Simulation summary

crystal, space group, case, method, result
BaMg2Sb2, P-3m1, at 300 K, r²SCAN+rVV10, median free path of the heat carriers 49 nm; v_median of heat-carrying phonons 1.8 km s⁻¹; median τ_ph (heat carriers) 26 ps
Zr3Pd4Bi4, I-42m, hole-type charge carriers, HSE06+SOC, Seebeck coefficient at 300 K and a carrier concentration of 1e+18 cm⁻³ 546 uV/K; Seebeck coefficient at 300 K and a carrier concentration of 1e+19 cm⁻³ 350 uV/K; Seebeck coefficient at 300 K and a carrier concentration of 1e+20 cm⁻³ 168 uV/K; Seebeck coefficient at 300 K and a carrier concentration of 1e+21 cm⁻³ 65 uV/K